Computed values

| formula | system | functional | remark | result |
|---|---|---|---|---|
| amorphous In-Zn mixed oxide with a molar In-to-Zn ratio of 1:2 | O atom (bonded to 1 In and 2 Zn; to 2 In and 2 Zn without the defect; 3.08 Å from the defect) at interstitial H (charge -1; as H on metal; nearest metals Zn at 1.5 Å, In at 2.2 Å, Zn at 2.5 Å, In at 2.6 Å and Zn at 2.8 Å) | DFT (r2SCAN) | such values missed their lab check; a learned potential made the glass; usually not the lowest form at this charge; includes a lasting rearrangement of the glass | quadrupole coupling C_Q of ¹⁷O -2.39 MHz; field-gradient asymmetry η 0.58 |
| methylated amorphous SiO2 (a model of SiOCH), with 2.8 Si-CH3 and 1.4 OH per nm² | reaction [C2H3O2]* + Ru(tmm)(CO)3 → [C2H3O2]Ru(tmm)(CO)2* + CO (Ru(tmm)(CO)3 = tricarbonyl(trimethylenemethane)ruthenium) at a full inhibitor layer of acetic acid (bound by AcOH + OH* → C2H3O2* + H2O; 0.7 per nm²), 1.45 nm² cell | rev-vdW-DF2//r2SCAN+rVV10 | not checked against measurements; one patch of a glass that a learned potential made; the slab may have a lower form | reaction energy (from the separated reactants to the adsorbed products) 1.18 eV; reaction energy (from the separated reactants to the separated products) 1.35 eV |
| amorphous mixed oxide of indium, gallium and zinc in the atomic proportions 3:1:1 | H atom (of a hydroxyl; nearest O at 0.977 and 2.07 Å; its O has Zn at 2.11 Å (which has 4 O), In at 2.26 Å (6 O), In at 2.28 Å (5 O)) at interstitial H (charge +1; as a hydroxyl; nearest metals In at 2.6 Å, In at 2.7 Å, Zn at 2.9 Å, In at 2.9 Å and In at 3.1 Å) | DFT (r2SCAN) | such values missed their lab check, which had only other elements; a learned potential made the glass | quadrupole coupling C_Q of ²H 0.261 MHz; field-gradient asymmetry η 0.07 |
| the reaction MoF5* → MoF4* + F* on Si-terminated hexagonal MoSi2(10-11) | - | r2SCAN+rVV10//rev-vdW-DF2 | the same calculation in rev-vdW-DF2 missed its lab check; the surface itself rearranges; it probably has a faster way to split; further bonds break past the saddle | activation barrier from the adsorbed reactant 0.28 eV; energy of the transition state relative to the gas-phase reactant -2.68 eV |
| gaseous RhMeF⁻ | triplet, anion of: fluoro(methyl)rhodium | B2GP-PLYP-D3(BJ)//ωB97X-D3(BJ) | the singlet is spin-contaminated, so the true gap is probably about twice this | electronic energy of the singlet relative to the triplet 0.46 eV |
| amorphous mixed oxide of indium, gallium and zinc in the atomic proportions 10:1:1 | O atom (bonded to 4 In; 3.04 Å from the defect) at an O vacancy (charge +2; the missing O was bonded to 3 In; nearest metals In at 2.3 Å, In at 2.3 Å, In at 2.5 Å, In at 3.1 Å and In at 3.2 Å) | HSE06 on r2SCAN geometries | such values missed their lab check; a learned potential made the glass | quadrupole coupling C_Q of ¹⁷O 3.77 MHz |
| two H trapped at one O vacancy in amorphous In–Ga–O with an In:Ga cation ratio of 1:1 | site-averaged value | HSE06 (relaxed in HSE06) | a learned potential made the glass; not checked against measurements; a larger cell would probably lower r2SCAN's barrier at some sites | lowest single-hop barrier (charge 0, from two H on metals to H2) 1.49 eV |
| amorphous InGaZnO4 (a-InGaZnO4) | Zn atom (neighbours O at 1.85, 1.93, 2.00 and 2.11 Å; nearest metal Ga at 2.74 Å; 2.32 Å from the defect) at interstitial H (charge +1; as a hydroxyl; nearest metals Zn at 2.3 Å, In at 2.5 Å, In at 2.6 Å, Ga at 2.8 Å and Zn at 3.0 Å) | r2SCAN ΔSCF | not checked against measurements; a learned potential made the glass; without the cell's charged background, about 0.2 eV higher per unit of positive charge | core-level Zn 2p binding-energy shift (relative to its element's mean in the defect-free film) 0.17 eV |